Simulation summary

Al2 Co1 Cu1 (I4/mmm), +2% [110] uniaxial strain by TM => theoretical energy band gap 0.0 eV